First-principles data

Formula  Case  Theory  Remark  ETS − EIS, with the reactants adsorbed separately as the initial state [eV]
reaction Ni(tmeda)Cl2* + AlH3* → Ni(tmeda)Cl* + AlH3Cl* on Al-terminated Ni2Al3(10-11)  tmeda: tetramethylethylenediamine  rev-vdW-DF2  this method missed its lab check; an earlier saddle may be higher  0.62
hydrogen-assisted abstraction Rh(CH2CHCH2)3* + H* → Rh(CH2CHCH2)2* + CH3CHCH2* on Rh(111) precovered with 5.1 H per nm²  slab cell with a surface area of 1.57 nm²  RPBE//rev-vdW-DF2  a lower path, on which other bonds change too, may exist; the path may rise further; only an estimate, as no saddle converged  0.53
reaction Ir(CH2CHCHCH2)(Cp)* + H* → Ir(CH2CHCHCH2)* + CpH* on Ir(100)  -  RPBE//rev-vdW-DF2  the path may rise further; only an estimate, as no saddle converged  0.66
reaction Ru(CH2CHCHCH2)(PhEt)* + O* → Ru(cyclo[C(CHCH3)CHCHCHCHCH])(CH2CHCHCH2)* + OH* on Ru(0001) precovered with 5.0 O per nm²  1.59 nm² cell, PhEt: ethylbenzene  rev-vdW-DF2  this method missed its lab check on clean surfaces' barriers; a pose with a barely broken bond is lower; an adsorbed state may be short-lived  1.03
surface step NH2* + O* → NH* + OH* on the Al/Cu-terminated (101) surface of θ-CuAl2  -  r²SCAN+rVV10//rev-vdW-DF2  the same calculation in rev-vdW-DF2 missed its lab check  1.56
bromine-assisted abstraction NH3* + Br* → NH2* + HBr* on Mo(321) precovered with 6.3 Br per nm²  slab cell with a surface area of 1.11 nm²  rev-vdW-DF2  this method missed its lab check on clean surfaces' barriers; the layer rearranges into a higher form than its reference, and a lower one may exist  1.70
reaction IrCl(CO)3* + Si* → Ir(CO)3* + SiCl* on Si-terminated IrSi(011) (axes b < a < c) precovered with 7.6 Si per nm²  slab cell with a surface area of 1.57 nm²  RPBE//rev-vdW-DF2  an adsorbed state may be short-lived; it may split as it lands; the path may rise further; only an estimate, as no saddle converged  0.73
reaction NiCp(NO)* + H* → Ni(NO)* + CpH* on Al/Ni-terminated NiAl(110) precovered with 10.7 H per nm²  slab cell with a surface area of 0.94 nm²  r²SCAN+rVV10//rev-vdW-DF2  the same calculation in rev-vdW-DF2 missed its lab check on clean surfaces' barriers; the layer rearranges into a higher form than its reference, and a lower one may exist; the path's real top is probably higher; the barrier may be too low, as DFT didn't follow the whole path; a lower path may have been missed; only an estimate, as no saddle converged  2.42
reaction Ni(acac)2* + H* → Ni(acac)* + Hacac* on Ni/Si-terminated NiSi(010) (axes b < a < c)  Hacac: acetylacetone (enol), acac: acetylacetonate  RPBE//rev-vdW-DF2  the surface itself rearranges; a lower minimum lies just before the saddle; may include a sideways shift of the top layer, which this method favours; only an estimate, as no saddle converged  1.16
the reaction Ru(acac)* + H* → Ru* + Hacac* on Al/Ru-terminated RuAl(110)  Hacac: acetylacetone (enol), acac: acetylacetonate  r²SCAN+rVV10//rev-vdW-DF2  the same calculation in rev-vdW-DF2 missed its lab check; the saddle is only one stage's, and another may be higher; a much lower path may exist; DFT didn't follow the whole path; the slab's lower magnetic state isn't used  2.14
reaction HfNF* + H* → HfN* + HF* on Hf/N-terminated HfN(100)  -  rev-vdW-DF2  this method missed its lab check; freeing the products takes more than this barrier; a lower minimum lies just before the saddle; only an estimate, as no saddle converged; a reactant or product has no intact minimum  2.72
reaction Mo(N(CH3)2)4* + H* → Mo(N(CH3)2)3* + HN(CH3)2* on Si-terminated tetragonal MoSi2(112) precovered with 4.8 H per nm²  slab cell with a surface area of 1.65 nm²  RPBE//rev-vdW-DF2  the barrier may be too low, as DFT didn't follow the whole path; DFT didn't follow the whole path  1.49
surface reaction Me-amd(ads) + H2O2(ads) → HMe-amd(ads) + OOH(ads) on Co(0001)  HMe-amd: N,N'-dimethylacetamidine, Me-amd: N,N'-dimethylacetamidinate  RPBE//rev-vdW-DF2  a reactant or product has no intact minimum  0.44
the reaction ZrBr4* + H* → ZrBr3* + HBr* on Si-terminated ZrSi2(021) (axes c < a < b)  -  optB88-vdW//rev-vdW-DF2  the same calculation in rev-vdW-DF2 missed its lab check; the path's real top is probably higher; only an estimate, as no saddle converged  2.08
adsorbed NiCl2 reacting with adsorbed Si to give adsorbed NiCl plus adsorbed SiCl on the Si-terminated (111) surface of NiSi2 precovered with 15.6 Si per nm²  slab cell with a surface area of 1.15 nm²  rev-vdW-DF2  this method missed its lab check on clean surfaces' barriers; an adsorbed state may be short-lived; it may split as it lands; the surface itself rearranges; a lower path, on which other bonds change too, may exist; the path may rise further; only an estimate, as no saddle converged  0.43
reaction Ta(CH3O)N* + H* → TaN* + CH3OH* on N-terminated ε-TaN(10-11)  -  rev-vdW-DF2  this method missed its lab check; a much lower path may exist  3.04
reaction ScI3* + SiCl3* → ScI2* + SiCl3I* on Sc/Si-terminated ScSi(010) (axes c < a < b)  -  optB88-vdW//rev-vdW-DF2  the same calculation in rev-vdW-DF2 missed its lab check; close to its periodic image, so may depend on the cell's size; only an estimate, as no saddle converged; a reactant or product has no intact minimum; further bonds break past the saddle  0.62
reaction ZrI4* + H* → ZrI3* + HI* on Al-terminated D023-ZrAl3(110)  -  optB88-vdW//rev-vdW-DF2  the same calculation in rev-vdW-DF2 missed its lab check; the saddle is only one stage's, and another may be higher; DFT didn't follow the whole path  2.23
AlCl3* + CuI* → AlCl3I* + Cu* step on the (001) facet of the η2 phase of CuAl with Al/Cu termination, Miller indices referred to axes b < c < a  -  rev-vdW-DF2  this method missed its lab check; the barrier may be too low, as DFT didn't follow the whole path  1.55
reaction of adsorbed Ni(tmeda)(C2H5)Cl with adsorbed H to give adsorbed Ni(tmeda)Cl and adsorbed C2H6 on Ni(111)  tmeda: tetramethylethylenediamine  RPBE//rev-vdW-DF2  the barrier may be far too high, as the path may not begin at the reactant's lowest pose; only an estimate, as no saddle converged; further bonds break past the saddle  0.24
SiN(CH3)2(ads) + H(ads) → HN(CH3)2(ads) + Si(ads) on Co/Si-terminated CoSi2(110)  -  optB88-vdW//rev-vdW-DF2  the same calculation in rev-vdW-DF2 missed its lab check; the saddle is only one stage's, and another may be higher; DFT didn't follow the whole path  1.13
the reaction RhCl3* + Si* → RhCl2* + SiCl* on Si-terminated MnP-type RhSi(011) (axes b < a < c) precovered with 12.6 Si per nm²  1.58 nm² cell  RPBE//rev-vdW-DF2  the surface itself rearranges; the layer rearranges into a higher form than its reference, and a lower one may exist; it may split as it lands; the barrier may be too high, as the path starts above the reactants' lowest state; the search may have missed a lower arrangement of the layer; further bonds break past the saddle  2.38
reaction CoCl2* + Si* → CoCl* + SiCl* on Co/Si-terminated CoSi(100) precovered with 13.7 Si per nm²  slab cell with a surface area of 1.17 nm²  RPBE//rev-vdW-DF2  it may split as it lands; the surface itself rearranges; the barrier may be too high, as the path starts above the reactants' lowest state; a lower path, on which other bonds change too, may exist; the path may rise further; the barrier may be too low, as DFT didn't follow the whole path; only an estimate, as no saddle converged  1.03
NbI5* + H* → NbI4* + HI* on NbSi2(10-12) (Si termination, precovered with 9.8 H per nm²)  slab cell with a surface area of 1.53 nm²  rev-vdW-DF2  this method missed its lab check on clean surfaces' barriers; the surface itself rearranges; the layer rearranges into a higher form than its reference, and a lower one may exist; the barrier may be too high, as the path starts above the reactants' lowest state  1.80
the reaction SiH4* + Cl* → SiH3* + HCl* on Si-terminated PtSi(011) (axes b < a < c) precovered with 6.3 Cl per nm²  1.58 nm² cell  RPBE//rev-vdW-DF2  the layer rearranges into a higher form than its reference, and a lower one may exist; only an estimate, as no saddle converged  1.34
step TiF2* + H* → TiF* + HF* on the C54 TiSi2(131) surface terminated by Si/Ti (setting a < b < c)  -  rev-vdW-DF2  this method missed its lab check  2.69
the reaction BH3* + F* → BH2* + HF* on Pt(111)  -  RPBE//rev-vdW-DF2  only an estimate, as no saddle converged; the top lies below the separated reactants or products  -0.17